With r2SCAN+rVV10, we obtain for the band of the rock of CH3 bonded to Si (the highest in wavenumber of 3 such; 3 modes per cell) at the reacting site after the step O-H* + SiMe3Cl → O-SiMe3* + HCl on amorphous SiO2 surface model (OH coverage = 4.1 nm⁻²) (1.5 nm² cell) (remark: one small patch, and a learned potential made the glass; the product may have lower forms) a share of the named motion in the band of 65 %.